| crystal | symmetry | system | functional | remark | result | observed |
|---|---|---|---|---|---|---|
| Sr₂IrO₄ | P4/mmm | ε_biax = -3% in the (100) plane | HLE16 | - | magnetic moment per atom 0.00 μ_B/atom | unstrained Sr2IrO4 (I41/acd): saturation moment per atom 0.0071 μB (polycrystal, 5 K, weak ferromagnet, value at 70 kOe, magnetometry) |
| CaCu2S2 | P-3m1 | - | LDA+U | - | m_e* 0.19 m_e | - |
| Hf₃FeIr₂ | P4/mmm | ε_biax = -1.2% in the (001) plane | DFT (PBEsol) | doubtful | near-Fermi-level density of states (DOS, window half-width ≈ 0.2 eV) 0.743 states/eV per atom | - |
| Pt₈Sn | I4/mmm | - | DFT (r2SCAN) | - | formation energy per atom -0.17 eV atom⁻¹ | - |